* ordered Zr0.25Ti1.75N (Amm2), +2.4% uniaxial strain along [100], other dimensions held: GFN1-xTB (tight binding) E(ε) − E(0) 7.443 meV/atom, applied uniaxial stress (σ > 0 for tension) 6.471 GPa
* GaAl4N5 (I-4), +3% uniaxial strain along [110]: DFT (PBEsol) E(ε) − E(0) 7.155 meV/atom, applied uniaxial stress (σ > 0 for tension) 7.352 GPa
* SnAg4 (C2/m), +1.2% biaxial strain in the (100) plane: DFT (PBEsol) E(ε) − E(0) 1.444 meV/atom, ⟨σ∥⟩ (tension positive) 1.003 GPa
* PbCaSr (Pnma), +2.4% shear strain between [010] and [001]: DFT (LDA) E(ε) − E(0) 1.518 meV/atom, shear stress σs 0.611 GPa